Task: estimate the hybrid DFT (HSE06) result for BaY$_2$O$_3$ (barium yttrium oxide) (space group #12).
Answer: volume 15.8 Å³/atom